First-principles data

1. garnet-type La₃Sc₂Ga₃O₁₂: hybrid DFT (HSE06) net magnetization 0.00 μB per atom
2. TiNbB [Cmcm, orthorhombic]: DFT (r2SCAN) net magnetization 0.00 μB per atom
3. Y2Ni12P7 [P-6]: r²SCAN+rVV10 net magnetization 0.00 μB per atom
4. LiAg₃O₄ [P-43n, cubic]: DFT (r2SCAN) net magnetization 0.00 μB per atom
5. double perovskite La₂MgTiO₆: r²SCAN+rVV10 net magnetization 0.00 μB per atom
6. BaAu₂GeSe₄ [I222, orthorhombic]: r²SCAN+rVV10 net magnetization 0.00 μB per atom
7. tetragonal TlSe [I4/mcm, tetragonal]: HSEsol net magnetization 0.00 μB per atom
8. BeP₂ [C2/c, monoclinic]: r²SCAN+rVV10 net magnetization 0.00 μB per atom